DFT results

Crystal	Case	Method	Remark	Result
wurtzite GaN(0001) capacitor with Ti-terminated TiB₂(0001) electrodes under short-circuit boundary conditions	8-cation-layer film, TiB₂ electrodes (AlB₂ structure) strained to the film's lattice, monodomain, sharp interfaces	r²SCAN+rVV10	not checked against measurements; the electrode is strained by up to 5.2%; carriers spilled into the film in r2SCAN+rVV10, so barriers and fields reflect a pinned band edge, not the interface	internal electric field along the film normal (positive along the polarization) 6.0 MV/cm
zero-bias junction of w-Al₀.₆₇Sc₀.₃₃N(0001) with Nb-terminated NbN(111) on both sides	8 cation layers thick, ordered alloy with minority cations in zigzag chains, rock-salt NbN strained to match the film, abrupt interfaces, single domain	LDA on r²SCAN+rVV10 geometries	not checked against measurements; the electrode is strained by up to 5.0%; a band edge may be pinned at the Fermi level	internal electric field along the film normal (positive along the polarization) -3.4 MV/cm
ferroelectric o-phase (Pca21) HfO₂ (001) layer between two grounded Re (0001) contacts	t = 8 cation layers, hcp Re strained to film, monodomain, abrupt interfaces, P = 0 for cubic fluorite	PBEsol on r²SCAN+rVV10 geometries	not checked against measurements; the electrode is strained by up to 5.3%	internal electric field along the film normal (positive along the polarization) 5.6 MV/cm
zero-bias junction of w-Al₀.₆₇Sc₀.₃₃N(0001) with Hf-terminated HfN(111) on both sides	8 cation layers thick, ordered alloy with minority cations in zigzag chains, rock-salt HfN strained to match the film, abrupt interfaces, single domain	RPBE on r²SCAN+rVV10 geometries	not checked against measurements; a band edge is near the Fermi level in r2SCAN+rVV10, so carriers may spill into the film	internal electric field along the film normal (positive along the polarization) -2.4 MV/cm
ferroelectric o-phase (Pca21) Hf₀.₅Zr₀.₅O₂ (001) layer between two grounded W (110) contacts	t = 8 cation layers, ordered alloy, εxx = εyy = -2%, bcc W strained to film, monodomain, abrupt interfaces, P = 0 for cubic fluorite	PBEsol on r²SCAN+rVV10 geometries	not checked against measurements	internal electric field along the film normal (positive along the polarization) 1.1 MV/cm
a shorted capacitor of polar (Pca21) HfO2 (001) between W-ended WN(0001) electrodes	8 cation planes thick, NiAs-type WN strained to fit the film, abrupt single-domain model, polarization counted from cubic fluorite	LDA on r²SCAN+rVV10 geometries	not checked against measurements; the electrode is strained by up to 6.7%	internal electric field along the film normal (positive along the polarization) 2.2 MV/cm
a shorted capacitor of wurtzite Al0.67Sc0.33N (0001) between Ru(0001) electrodes	6 cation planes thick, ordered alloy with zigzag chains of the rarer cation, hcp Ru strained to fit the film, abrupt single-domain model	RPBE on r²SCAN+rVV10 geometries	not checked against measurements; the film is so thin that its interfaces distort its middle	internal electric field along the film normal (positive along the polarization) 3.9 MV/cm
Mo(111)/w-AlN(0001)/Mo(111) capacitor in short circuit	8 cation layers thick, bcc Mo strained to match the film, abrupt interfaces, single domain	LDA on r²SCAN+rVV10 geometries	not checked against measurements; an electrode reconstructed	internal electric field along the film normal (positive along the polarization) -0.2 MV/cm
MFM capacitor of tetragonal (P4mm) PbTiO₃ (001) with its Ir-terminated IrAl(001) top and bottom electrodes shorted	16 cation planes thick, ending in TiO2 below and PbO above, CsCl-type IrAl strained to fit the film, abrupt single-domain model, polarized toward the top interface	r²SCAN+rVV10	not checked against measurements; the electrode is strained by up to 8.3%	internal electric field along the film normal (positive along the polarization) -0.1 MV/cm
a shorted capacitor of monoclinic (P21/c) ZrO2 (001) between Ru(0001) electrodes	8 cation planes thick, clamped to the polar phase's lattice, twofold axis a along the polar phase's long axis, hcp Ru strained to fit the film, abrupt single-domain model	r²SCAN+rVV10	not checked against measurements; the electrode is strained by up to 5.5%	magnitude of the normal component of the electric field within the film 0.0 MV/cm
a shorted capacitor of wurtzite Al0.67Sc0.33N (0001) on Ti-ended TiN(111) and under Al(111)	8 cation planes thick, ordered alloy with zigzag chains of the rarer cation, rock-salt TiN and fcc Al strained to fit the film, abrupt single-domain model, polarized away from the top interface	TASK on r²SCAN+rVV10 geometries	not checked against measurements; the bottom electrode is strained by up to 5.6%; an electrode reconstructed	internal electric field along the film normal (positive along the polarization) 4.1 MV/cm
ferroelectric o-phase (Pca21) Hf₀.₅Zr₀.₅O₂ (111) layer between two grounded Ru (0001) contacts	6 cation planes thick, ordered alloy, hcp Ru strained to fit the film, abrupt single-domain model, polarization counted from cubic fluorite, with W in place of all the outermost cations and 1 O added for each outermost cation at its top interface, polarized toward the top interface	r²SCAN+rVV10	not checked against measurements; the film became distorted at an interface	internal electric field along the film normal (positive along the polarization) -2.7 MV/cm
a shorted capacitor of polar (Pca21) Hf0.5Zr0.5O2 (001) between Ti-ended TiN(111) electrodes	8 cation planes thick, ordered alloy, rock-salt TiN strained to fit the film, abrupt single-domain model, polarization counted from cubic fluorite, with 1/6 O removed for each outermost cation at its top interface, polarized toward the top interface	r²SCAN+rVV10	not checked against measurements; a band edge is near the Fermi level in r2SCAN+rVV10, so carriers may spill into the film	internal electric field along the film normal (positive along the polarization) -3.2 MV/cm
ferroelectric o-phase (Pca21) Hf₀.₅Zr₀.₅O₂ (001) layer between two grounded Mo (110) contacts	t = 8 cation layers, cation-ordered, Mo (bcc) strained to lattice-match the film, abrupt monodomain model, P = 0 for cubic fluorite, upper interface with Y on every outermost cation site and 1/2 V_O per site, P down (away from the upper interface)	LDA on r²SCAN+rVV10 geometries	not checked against measurements	internal electric field along the film normal (positive along the polarization) -8.8 MV/cm
zero-bias junction of w-Al₀.₆₇Sc₀.₃₃N(0001) with Ti-terminated TiN(111) on both sides	12 cation layers thick, ordered alloy with minority cations in zigzag chains, rock-salt TiN strained to match the film, abrupt interfaces, single domain	RPBE on r²SCAN+rVV10 geometries	not checked against measurements; the electrode is strained by up to 5.6%	internal electric field along the film normal (positive along the polarization) 3.6 MV/cm
Pt(111)/w-Al₀.₆₇Sc₀.₃₃N(0001)/Pt(111) capacitor in short circuit	8 cation planes thick, ordered alloy with zigzag chains of the rarer cation, fcc Pt strained to fit the film, abrupt single-domain model, with 1/3 N added for each outermost cation at its top interface, polarized toward the top interface	r²SCAN+rVV10	not checked against measurements	internal electric field along the film normal (positive along the polarization) 2.1 MV/cm
a shorted capacitor of polar (Pca21) ZrO2 (001) between Mo-ended MoN(0001) electrodes	8 cation planes thick, NiAs-type MoN strained to fit the film, abrupt single-domain model, polarization counted from cubic fluorite	r²SCAN+rVV10	not checked against measurements; the electrode is strained by up to 7.6%	internal electric field along the film normal (positive along the polarization) 4.0 MV/cm
ferroelectric o-phase (Pca21) HfO₂ (001) layer between two grounded Ru (0001) contacts	t = 8 cation layers, hcp Ru strained to film, monodomain, abrupt interfaces, P = 0 for cubic fluorite	PBEsol on r²SCAN+rVV10 geometries	not checked against measurements; the electrode is strained by up to 6.4%	internal electric field along the film normal (positive along the polarization) 1.1 MV/cm
wurtzite Ga₀.₆₇Sc₀.₃₃N(0001) capacitor with N-terminated MoN(0001) electrodes under short-circuit boundary conditions	t = 8 cation layers, ordered zigzag chains of minority cations, MoN (NiAs type) strained to film, monodomain, abrupt interfaces	RPBE on r²SCAN+rVV10 geometries	not checked against measurements; an electrode reconstructed	internal electric field along the film normal (positive along the polarization) -1.2 MV/cm
tetragonal PbTiO₃(001) film (space group P4mm) between two short-circuited RuO₂-terminated SrRuO₃(001) electrodes	9 cation layers, PbO-terminated, cubic perovskite SrRuO₃ strained to match the film, abrupt interfaces, single domain	RPBE on r²SCAN+rVV10 geometries	not checked against measurements; the film is so thin that its interfaces distort its middle; a band edge may be pinned at the Fermi level	internal electric field along the film normal (positive along the polarization) -3.6 MV/cm
tetragonal P4mm BaTiO₃(001) ferroelectric capacitor with Au(001) electrodes under short-circuit boundary conditions	ferroelectric thickness 16 cation layers, lower face TiO₂, upper face BaO, fcc gold contacts strained to match it, ideally abrupt interfaces, one domain, P toward the top contact after switching on its own from the opposite direction	r²SCAN+rVV10	not checked against measurements; sensitive to the k-mesh; a band edge is near the Fermi level in r2SCAN+rVV10, so carriers may spill into the film	internal electric field along the film normal (positive along the polarization) 0.6 MV/cm
zero-bias junction of w-Ga₀.₆₇Sc₀.₃₃N(0001) with N-terminated NbN(111) on both sides	8 cation layers thick, ordered alloy with minority cations in zigzag chains, rock-salt NbN strained to match the film, abrupt interfaces, single domain	LDA on r²SCAN+rVV10 geometries	not checked against measurements; the electrode is strained by up to 6.2%; an electrode reconstructed	internal electric field along the film normal (positive along the polarization) -2.8 MV/cm
zero-bias junction of w-GaN(0001) with Ta-terminated TaN(111) on both sides	8 cation layers thick, rock-salt TaN strained to match the film, single domain	PBEsol in Quantum ESPRESSO on r²SCAN+rVV10 geometries	not checked against measurements; an interface reacted; a band edge is near the Fermi level in r2SCAN+rVV10, so carriers may spill into the film	internal electric field along the film normal (positive along the polarization) -2.6 MV/cm
MFM capacitor of tetragonal (P4mm) BaTiO₃ (001) with its Ni-terminated NiAl(001) top and bottom electrodes shorted	tFE = 17 cation layers, BaO-terminated, NiAl (CsCl type) strained to the FE lattice, sharp interfaces, single domain	LDA on r²SCAN+rVV10 geometries	not checked against measurements; a band edge may be pinned at the Fermi level	internal electric field along the film normal (positive along the polarization) -0.7 MV/cm
a shorted capacitor of wurtzite GaN (0001) between Nb-ended NbN(111) electrodes	8 cation planes thick, rock-salt NbN strained to fit the film, single domain	LDA on r²SCAN+rVV10 geometries	not checked against measurements; an interface reacted; a band edge is near the Fermi level in r2SCAN+rVV10, so carriers may spill into the film	internal electric field along the film normal (positive along the polarization) -3.1 MV/cm
(0001)-oriented wurtzite-type AlN between Ru(0001) electrodes at zero bias	12 cation planes thick, hcp Ru strained to fit the film, abrupt single-domain model	PBEsol on r²SCAN+rVV10 geometries	not checked against measurements; sensitive to the k-mesh	internal electric field along the film normal (positive along the polarization) 0.7 MV/cm
Pt(111)/w-Ga₀.₆₇Sc₀.₃₃N(0001)/Pt(111) capacitor in short circuit	thickness 8 cation planes, cation-ordered alloy (zigzag chains of the less abundant cation), fcc-Pt strained in plane to the ferroelectric, atomically sharp interfaces, monodomain	RPBE on r²SCAN+rVV10 geometries	not checked against measurements	internal electric field along the film normal (positive along the polarization) 1.4 MV/cm
short-circuited TaN(111)/Hf₀.₅Zr₀.₅O₂(001)/TaN(111) capacitor with a polar Pca2_1 film and Ta-terminated electrodes	ordered alloy, 8 cation layers thick, TaN (NaCl structure) strained to the film's in-plane lattice, single-domain state, abrupt interfaces, polarization zero at cubic fluorite	TASK on r²SCAN+rVV10 geometries	not checked against measurements; an electrode reconstructed	internal electric field along the film normal (positive along the polarization) 4.2 MV/cm
ferroelectric orthorhombic (Pca2_1) Hf₀.₅Zr₀.₅O₂(001) sandwiched between RuAl(110) electrodes under short-circuit conditions	6-cation-plane slab with ordered cations, RuAl in the CsCl structure epitaxially strained to the slab, atomically abrupt contacts, no domain walls, zero of polarization at cubic fluorite	TASK on r²SCAN+rVV10 geometries	not checked against measurements; the film is so thin that its interfaces distort its middle	internal electric field along the film normal (positive along the polarization) -0.7 MV/cm
tetragonal P4mm PbTiO₃(001) ferroelectric capacitor with Pt(001) electrodes under short-circuit boundary conditions	25 cation planes thick, ending in TiO2, fcc Pt strained to fit the film, abrupt single-domain model	PBEsol on r²SCAN+rVV10 geometries	not checked against measurements; a band edge may be pinned at the Fermi level	internal electric field along the film normal (positive along the polarization) -0.9 MV/cm
tetragonal PbZr₀.₅Ti₀.₅O₃(001) film (space group P4mm) between two short-circuited RuO₂-terminated SrRuO₃(001) electrodes	17 cation planes thick, ending in PbO, ordered alloy, cubic perovskite SrRuO3 strained to fit the film, abrupt single-domain model	TASK on r²SCAN+rVV10 geometries	not checked against measurements; sensitive to spin	internal electric field along the film normal (positive along the polarization) -4.0 MV/cm
(0001)-oriented wurtzite-type Al₀.₆₇Sc₀.₃₃N between Zr(0001) electrodes at zero bias	8 cation planes across the film, ordered cation sublattice with zigzag chains of the minority species, film's in-plane lattice imposed on hcp Zr, no domain walls	RPBE on r²SCAN+rVV10 geometries	not checked against measurements; an interface reacted; a band edge may be pinned at the Fermi level	internal electric field along the film normal (positive along the polarization) 0.3 MV/cm